Simulation summary

derived from r2SCAN and from AFQMC on cohesion (with the RPA's size correction) predicts that orthorhombic RuAl2 in Fddd has a cohesive energy per unit volume (AFQMC) of 0.3965 eV/Å³. derived from r2SCAN and from AFQMC on cohesion (with the RPA's size correction) predicts that CuGaGeS4 in I-4 has a cohesive energy per unit volume (AFQMC) of 0.1914 eV/Å³. derived from r2SCAN and from AFQMC on cohesion (with the RPA's size correction) predicts that orthorhombic InAl2N3 in Cmc2_1 has a cohesive energy per unit volume (AFQMC) of 0.4366 eV/Å³. derived from r2SCAN and from AFQMC on cohesion (with the RPA's size correction) predicts that orthorhombic Si2(CN2)N2 in Aea2 has a cohesive energy per unit volume (AFQMC) of 0.4492 eV/Å³. derived from r2SCAN and from AFQMC on cohesion (with the RPA's size correction) predicts that monoclinic Rb2SiS3 in C2/m has a cohesive energy per unit volume (AFQMC) of 0.1297 eV/Å³. derived from r2SCAN and from AFQMC on cohesion (with the RPA's size correction) gives trigonal SrCa2O3 in P-3m1 a cohesive energy per unit volume (AFQMC) of 0.3616 eV/Å³.